First-principles data

O interstitial at the coincidence-lattice interface between C54 TiSi2(001) and N-terminated TiN(111), one solute atom per 1.38 nm², matched at 7:19 surface cells, rotated by 4.2°, TiN strained by -3.1% and -3.6%, with a the shortest axis and c the longest
functional: RPBE
remark: the same calculation in r2SCAN missed its lab check; an idealized interface, with no sites tried inside the TiN; may depend strongly on the coverage; the fracture surfaces are metastable; the host has moments that may be an artifact; the conductor would break within itself first
ΔW_sep per solute atom (Rice-Wang), solute on the TiSi2 fracture surface, negative for embrittlement: -1.83 eV

H on an interstitial site of the Al-terminated θ-CuAl2(001) / Ta-terminated WC-type TaN(0001) coincidence interface, one solute atom per 1.08 nm², matched at 3:15 surface cells, rotated by 15°, TaN strained by 0.1% and -3.7%
functional: RPBE
remark: the same calculation in r2SCAN missed its lab check; an idealized interface, with no sites tried inside the TaN; the conductor would break within itself first; the fracture surfaces are metastable
ΔW_sep per solute atom (Rice-Wang), solute on the TaN fracture surface, negative for embrittlement: -1.36 eV

S substituting for Si at the (114)[1-10] symmetric tilt grain boundary in C11b MoSi2, one solute atom per 0.81 nm²
functional: r2SCAN
remark: not checked against measurements; the fracture surfaces are metastable; the host has moments that may be an artifact
Rice-Wang change in work of separation per solute atom, solute left in its as-cleaved position (negative if embrittling): -1.64 eV
ΔW_sep per unit area, no solute redistribution after cleavage: -0.32 J/m^2

N in an interstitial site at the commensurate RuAl(110)/low-quartz SiO2(0001) interface with O termination on the SiO2 side, one solute atom per 1.26 nm², matched at 10:6 surface cells, rotated by 0°, SiO2 strained by 1.1% and -1%
functional: PBEsol
remark: the same calculation in r2SCAN missed its lab check; an idealized interface, with no sites tried inside the SiO2; the partner has distorted; the interface was relaxed in a higher electronic state; the conductor would break within itself first; the fracture surfaces are metastable; the bare oxygen-rich face may have a lower form
ΔW_sep per solute atom (Rice-Wang), solute on the RuAl fracture surface, negative for embrittlement: 0.21 eV

Sc at the Σ17 (530)[001] symmetric tilt boundary in bcc Mo, one solute atom per 0.87 nm²
functional: RPBE
remark: only its sign in r2SCAN was checked against measurements
change in ideal work of separation per segregant atom, Rice-Wang thermodynamic model, segregant at its most favourable site on either fracture surface (negative if embrittling): -1.11 eV

substitutional Mo on the W sublattice at the (211) twin boundary in C11b WSi2, one solute atom per 0.85 nm²
functional: r2SCAN
remark: not checked against measurements
change in ideal work of separation per segregant atom, Rice-Wang thermodynamic model, segregant at its most favourable site on either fracture surface (negative if embrittling): -0.13 eV
change in work of separation per unit area (solute at its most stable site on either fracture surface): -0.02 J/m^2
fracture-surface segregation energy, lowest over the sites of both surfaces, relative to substitutional solute in bulk WSi2 (negative = attractive): -0.16 eV

substitutional Ru on the Sc sublattice at the Σ3 (112)/[1-10] STGB in L1_2 Al3Sc, one solute atom per 1.64 nm²
functional: r2SCAN
remark: not checked against measurements; the host has moments that may be an artifact; the cut leaves faces that lie above the crystal's plain ones
change in ideal work of separation per segregant atom, Rice-Wang thermodynamic model, segregant at its most favourable site on either fracture surface (negative if embrittling): -0.55 eV
change in work of separation per unit area (solute at its most stable site on either fracture surface): -0.05 J/m^2
fracture-surface segregation energy, lowest over the sites of both surfaces, relative to substitutional solute in bulk Al3Sc (negative = attractive): -2.02 eV

Ru(0001)/Ti(0001) coincidence interface with a solute S atom, one solute atom per 1.01 nm², matched at 16:13 surface cells, rotated by 13.9°, Ti strained by 2.2% and 2.2%
functional: PBEsol
remark: the same calculation in r2SCAN missed its lab check; an idealized interface, with no sites tried inside the Ti; the conductor would break within itself first
change in ideal work of separation per segregant atom, Rice-Wang thermodynamic model, segregant on the Ru fracture surface (negative if embrittling): -1.50 eV